r2SCAN+rVV10 gives Mo(110) on Ga2O3(100) (β-gallia structure) a metal–substrate distance of 1.43 angstrom.
r2SCAN+rVV10 with HSE06 band edges predicts that Cs2HgO2(101) on top of Bi2O2Se(103) has a band offset VBM(Cs2HgO2) − VBM(Bi2O2Se) of -1.49 eV.
r2SCAN with HSE06 band edges predicts that PdSi/α-Ga2O3(11-20) (remark: this method failed its lab check) has a Schottky barrier to the conduction band of 0.77 eV and a Schottky barrier to the valence band of 3.86 eV.
r2SCAN+rVV10 gives Ba3In2O6(001) covered by WC(10-10) a shortest nearest-neighbour distance across the interface of 2.70 angstrom and an interfacial dipole shift of 2.22 eV.